DFT results

With DFT (r2SCAN), we obtain for bismuth diffusion along the CSL heterointerface of Cu(111) and Ru(0001) (surface cell ratio 13:12, misorientation 16.1°, Ru strain ε1 = -2.7%, ε2 = -2.7%) (remark: this method missed its lab check; an idealized interface) a migration energy of the substitutional bismuth–copper vacancy complex along [-101] of 1.22 eV and a migration energy of the substitutional bismuth–copper vacancy complex along [1-21] of 1.22 eV.